Computed values

bixbyite In2O3 [Ia-3], Pt on In's site, S6-symmetric In site, charge +2, 1 unpaired electron by HSE06 -> d(Pt–O) for the 2 closest O atoms 1.95 angstrom, Pt–O stretching force constant for the 2 nearest O neighbors 13.2 eV/Å², platinum–oxygen separation for the 3rd to 4th closest neighbouring oxygen atoms 2.01 angstrom, k$_{stretch}$(Pt–O) for the 3rd–4th nearest O 9.7 eV/Å², 5th to 6th shortest Pt–O interatomic distance 2.03 angstrom, k$_{stretch}$(Pt–O) for the 5th–6th nearest O 10.4 eV/Å²